Computed values

Task: estimate the harmonic transition-state theory on optB88-vdW//rev-vdW-DF2 result for the reaction Si2H6* + Br* → SiH3SiH2* + HBr* on Si-terminated C54-TiSi2(111) precovered with 8.8 Br per nm² (1.36 nm² cell) (remark: the same calculation in rev-vdW-DF2 missed its lab check on clean surfaces' barriers; the surface itself rearranges; the layer has a lower arrangement that the search missed; the barrier may be too high, as the path starts above the reactants' lowest state; the layer rearranges into a lower form than its reference; the search may have missed a lower arrangement of the layer; may include a further rebuilding of the surface; the layer is metastable).
Answer: log10(kf/s⁻¹) at 200 °C, per site at unit coverages -11.8, log10(kf/s⁻¹) at 300 °C, per site at unit coverages -7.8 and log10(kf/s⁻¹) at 400 °C, per site at unit coverages -5.0

Task: estimate the optB88-vdW//r2SCAN+rVV10 result for the reaction Ru(cymene)(chd) → C16H21Ru* + H* (by C-H scission; Ru(cymene)(chd) = (1,3-cyclohexadiene)(p-cymene)ruthenium) at a full inhibitor layer of acetylacetone (enol) (bound by Hacac → C5H7O2* + ½ H2; 2.5 per nm²) on pristine Ru(0001) (surface cell area 1.57 nm²) (remark: not checked against measurements; a spectator ligand has slipped on or left its metal; other bonds change too; the inhibitors move aside, over an unknown barrier).
Answer: ΔEr for forming the adsorbed products from the non-interacting reactants -0.63 eV